Simulation summary

In2GaAlSb4 [Cm], (010) surface, 9.1 Å film by PBE => calculated E_g 0.76 eV
Sn₂Pt₂S₇Se [Cm], two-dimensional structure, 2 layers by HSE06@PBE (remark: doubtful) => electron affinity χ 4.79 eV